Ti2VTe6 in No. 12 / r2SCAN+rVV10 / sizes of spin moments (with spin-orbit coupling, V) 1.78 μB
U(PO4)F2 in No. 59 / r2SCAN+rVV10 / sizes of spin moments (with spin-orbit coupling, U) 0.78 μB
Gd(TeO3)F in No. 11 / DFT-r2SCAN / sizes of spin moments (with spin-orbit coupling, Gd) 6.82 μB / net spin moment (with spin-orbit coupling) 6.97 μB per formula unit
CrPt12Ga3 in No. 123 / DFT-r2SCAN / sizes of spin moments (with spin-orbit coupling, Cr) 3.05 μB
FrHgPuSe3 in Cmcm / r2SCAN+rVV10 / sizes of spin moments (with spin-orbit coupling, Pu) 4.69 μB / net spin moment (with spin-orbit coupling) 4.86 μB per formula unit
Ca6RuSb2 in P-62m / r2SCAN+rVV10 / sizes of spin moments (with spin-orbit coupling, Ru) 0.58 μB
Co5Ir3 in No. 65 / DFT-r2SCAN / sizes of spin moments (with spin-orbit coupling, Co) 2.13 μB / sizes of spin moments (with spin-orbit coupling, Ir) 0.75 μB / net spin moment (with spin-orbit coupling) 12.46 μB per formula unit
TiTa2Fe8Al in P3m1 / DFT-r2SCAN / sizes of spin moments (with spin-orbit coupling, Ti) 0.83 μB / sizes of spin moments (with spin-orbit coupling, Ta) 0.63 μB / sizes of spin moments (with spin-orbit coupling, Fe) 2.37 μB / net spin moment (with spin-orbit coupling) 15.09 μB per formula unit